compound	space group	method	result
Ba2 Bi3 Ca1 Pt4	P-4m2	r²SCAN+rVV10	occupation n_6p per Bi atom 3.7; normalized first moment of the occupied Bi 6p projected density of states about E_F -3.41 eV
Ag1 Ni1 Pd4	P4/mmm	DFT-r2SCAN	occupation n_3d per Ni atom 8.7; normalized first moment of the occupied Ni 3d projected density of states about E_F -2.15 eV; occupation n_4d per Pd atom 9.4; normalized first moment of the occupied Pd 4d projected density of states about E_F -2.53 eV; occupation n_4d per Ag atom 9.8; normalized first moment of the occupied Ag 4d projected density of states about E_F -4.32 eV
Mg4Rh	I4/m	DFT-r2SCAN	occupation n_4d per Rh atom 9.0; normalized first moment of the occupied Rh 4d projected density of states about E_F -2.23 eV
ordered SrMg0.5Zn1.5Cu2	P-4m2	DFT-r2SCAN	occupation n_3d per Cu atom 9.9; normalized first moment of the occupied Cu 3d projected density of states about E_F -3.03 eV; occupation n_3d per Zn atom 10; normalized first moment of the occupied Zn 3d projected density of states about E_F -7.35 eV
Gd2 Mg3 Pd1 Rh2 Y1	Amm2	DFT-r2SCAN	occupation n_4d per Rh atom 8.6; normalized first moment of the occupied Rh 4d projected density of states about E_F -2.34 eV; occupation n_4d per Pd atom 9.6; normalized first moment of the occupied Pd 4d projected density of states about E_F -3.56 eV
Fe1 Fr1 S2	C2/c	r²SCAN+rVV10	occupation n_3d per Fe atom 6.2; occupied Fe 3d band center relative to the valence band maximum -3.58 eV; occupation n_3p per S atom 4.9; occupied S 3p band center relative to the valence band maximum -2.39 eV
Au1 Cs2 S4 Ta1	Fddd	r²SCAN+rVV10	occupation n_5p per Cs atom 6.0; occupied Cs 5p band center relative to the valence band maximum -7.93 eV; occupation n_5d per Au atom 9.5; occupied Au 5d band center relative to the valence band maximum -3.37 eV; occupation n_5d per Ta atom 3.8; occupation n_3p per S atom 4.7
Ba2 Ga1 Ge3 Pd4	P-4m2	DFT-r2SCAN	occupation n_4p per Ga atom 2.1; normalized first moment of the occupied Ga 4p projected density of states about E_F -2.96 eV; occupation n_4s per Ge atom 1.6; normalized first moment of the occupied Ge 4s projected density of states about E_F -8.49 eV; occupation n_4p per Ge atom 3.0; normalized first moment of the occupied Ge 4p projected density of states about E_F -2.78 eV
tetradymite-type Bi2Te2Se	R-3m	r²SCAN+rVV10	occupation n_6s per Bi atom 2.0; occupied Bi 6s band center relative to the valence band maximum -10.70 eV; occupation n_6p per Bi atom 2.5; occupation n_5s per Te atom 1.9; occupied Te 5s band center relative to the valence band maximum -10.71 eV; occupation n_5p per Te atom 4.3
As1 Co1 Sc2	Amm2	DFT-r2SCAN	occupation n_3d per Sc atom 1.9; normalized first moment of the occupied Sc 3d projected density of states about E_F -1.74 eV; occupation n_3d per Co atom 7.9; normalized first moment of the occupied Co 3d projected density of states about E_F -1.70 eV; occupation n_4s per As atom 1.6; normalized first moment of the occupied As 4s projected density of states about E_F -11.48 eV
C20H12N4S4	P-1	r²SCAN+rVV10	occupation n_2p per C atom 2.7; occupied C 2p band center relative to the valence band maximum -5.42 eV; occupation n_1s per H atom 0.7; occupied H 1s band center relative to the valence band maximum -6.41 eV; occupation n_2p per N atom 3.6; occupied N 2p band center relative to the valence band maximum -4.15 eV
C12H8N2O6U	Cc	r²SCAN+rVV10	occupation n_5f per U atom 2.6; occupied U 5f band center relative to the valence band maximum -1.76 eV; occupation n_2p per C atom 2.6; occupied C 2p band center relative to the valence band maximum -4.64 eV; occupation n_2p per O atom 4.5; occupied O 2p band center relative to the valence band maximum -2.71 eV